Formula & Space group & Case & Functional & Remark & Result \\
\hline
Ti₃Pd₅ & P4/mmm, #123 & As replacing Ti (As_{Ti}) (next to 10 Pd and 4 Ti), 16.7% As-doped & LDA & - & near-Fermi-level density of states (DOS, window half-width ≈ 0.4 eV) 0.790 states/eV per atom \\
SrIr₂Si₂ & I4/mmm, #139 & - & PET-OMat-S (machine-learned potential) & - & volume 18 Å3/atom \\
In₃Ga₃Al₂P₂As₆ & C2, #5 & - & PBEsol & - & harmonic mean of the directional hole effective masses 0.110 m₀; enthalpy of mixing ΔH_mix from the Pmm2 end members In₃AlPAs₃ and Ga₃AlPAs₃ 5.775 meV per atom \\
La₂IrPd(010) surface & Amm2, #38 & 3.9 Å thick film & optB88-vdW & - & near-Fermi-level density of states (DOS, window half-width ≈ 0.2 eV) 0.761 states/eV per atom \\
Al₈PAs₆Sb & Pmm2, #25 & Sn replacing Sb (Sn_{Sb}), site fraction 1/4 & HSE06 & doubtful: it includes the strain energy of another functional's geometry & substitutional energy 2.0 eV \\
NaLiPb2S3 & Cm & - & HSE06 & - & computed band gap 1.8 eV \\
D019 Fe₃Ga & - & Mn replacing Fe (Mn_{Fe}), site fraction 1/18 & r2SCAN & doubtful: the cells may differ in a second way, such as a distortion that only some of them made, so their differences needn't come from the stated change & substitutional energy -0.1 eV \\
La2Y3Pd2 & P-1 & - & vdW-DF-cx & - & computed band gap 0.0 eV \\
In₃Ga₄PAs₆ & Cm, #8 & Ge replacing As (Ge_{As}) (site 5 of 6), 16.7% Ge-doped & r2SCAN & - & lattice parameter along the a axis 18.13 Å; unit-cell parameter b 4.075 Å; c lattice constant 10.13 Å; volume change per atom 0.136 % \\
Pt₂NiSi₄(112̄0) surface & R3̄m, #166 & 9.4 Å thick film & r2SCAN+rVV10 & - & work function Φ 5.0 eV \\
GaAlBAs3 & Imm2 & (100) surface, 11.3 Å film & LDA & doubtful & work function Φ 4.9 eV \\
Ag₃ZnIn₈(111) surface & Pm3̄m, #221 & 7.5 Å thick film & TASK & doubtful & near-Fermi-level density of states (DOS, window half-width ≈ 0.2 eV) 0.339 states/eV per atom \\
hexagonal CsVCl3 & P63/mmc & (10-10) surface, 12.4 Å film & PBEsol+DMFT & not the ground state & maximum PM-phase persistent d-shell moment 2.951 Bohr magnetons; max. instantaneous d moment 3.026 Bohr magnetons \\
UNi₅ & F4̄3m, #216 & neutral U on the Ni site (U_{Ni}) (6-fold site), 24-atom host supercell, Ni-rich regime & r2SCAN & - & formation energy 3.0 eV \\
Ta₃TiC₂Sn₂(112̄0) surface & P3m1, #156 & 6.4 Å thick film & HSE06 & doubtful: it includes the strain energy of another functional's geometry & surface formation energy 2.2 J m-2 \\
Y₆ScInN₈ & P2/m, #10 & P replacing N (P_{N}) (site 3 of 4), site fraction 1/16 & PBEsol & - & substitutional energy 1.9 eV \\
Fe8Al3 & R-3m & - & r2SCAN & doubtful: it includes the strain energy of another functional's geometry & ΔH_f -0.2 eV/atom \\
V₃Cr₄ & R3m, #160 & - & r2SCAN & - & near-Fermi-level density of states (DOS, window half-width ≈ 0.4 eV) 0.819 states/eV per atom \\
cubic Li₂S & - & Zn replacing Li (Zn_{Li}), site fraction 1/32 & PBEsol & doubtful: the moment doesn't fit the electron count, so bands are partly filled on this k-mesh & total spin magnetic moment of the cell 0.704 Bohr magnetons; maximum local spin moment 0.025 Bohr magnetons \\
beta-Co(111) surface & - & 6.0 Å thick film & LDA & - & near-Fermi-level density of states (DOS, window half-width ≈ 0.2 eV) 1.365 states/eV per atom; spin polarization near E_F -75.69 %; maximum local spin moment 1.680 Bohr magnetons \\
Pd₂AuZn₆(101̄0) surface & P6̄2m, #189 & 6.4 Å thick film & TM & - & work function Φ 4.6 eV \\
Na4MoN2SO & P1 & - & PET-MAD-S 1.6 (machine-learned potential) & - & θ_D from elastic constants 322.7 K \\
Mg₃RhPt₂(101̄0) surface & P3̄m1, #164 & 11.4 Å thick film & SevenNet-0 (machine-learned potential) & - & surface formation energy 1.6 J m-2 \\
PdAu14In & Amm2 & - & r2SCAN+SOC & - & near-Fermi-level density of states (DOS, window half-width ≈ 0.4 eV) 0.287 states/eV per atom \\